First-principles data

formula  space group  case  theory  calculated band gap [eV]
C10H22MnN4O16P4  P-1  at a pressure of 5 GPa  mBJ  3.1